hafnium gallium sulfide HfGaS [P4/nmm], neutral S-on-Ga antisite (S(Ga)), 48-atom cell, from the pure elements / hybrid DFT (HSE06) (remark: doubtful: it includes the strain energy of another functional's geometry) / E_f -1.3 eV
anti-rutile dititanium nitride, (101) facet, 10.2 Å film / hybrid DFT (HSE06) / density of states N(E) averaged over approximately E_F ± 0.2 eV 0.583 states/eV per atom
B3 zinc oxide, Sn atom occupying a Zn lattice site (Sn(Zn)), 1 in 16 / DFT (r2SCAN) / lattice constant a 4.598 Å / mean dopant–neighbour distance over the 4 closest atoms 2.168 Å / ΔV_atom/V_atom 3.028 %
intermetallic Ba₄Zn₂In [R3̄m], (0001) facet, 9.3 Å film / HISS (remark: doubtful: it includes the strain energy of another functional's geometry) / surface formation energy 0.2 J/m2
intermetallic Zr₂Al₃ [Fdd2], W atom occupying a Zr lattice site (W(Zr)), 1 in 12 / HSE12s / density of states N(E) averaged over approximately E_F ± 0.4 eV 0.346 states/eV per atom
indium palladium antimonide InPd₄Sb₃ [Imm2] / hybrid DFT (HSE06) / density of states N(E) averaged over approximately E_F ± 0.4 eV 0.321 states/eV per atom
intermetallic Mg₃Y₂Au₄ [P3̄m1], (101̄0) facet, 12.3 Å film / DFT-PBEsol (remark: doubtful: the cell's symmetry or starting geometry may have kept it from a lower structure) / work function 3.3 eV
intermetallic Sc₃CoCu₂ [P4/mmm], (101) facet, 9.0 Å film / DFT (LDA) (remark: doubtful: it includes the strain energy of another functional's geometry) / surface formation energy 1.8 J/m2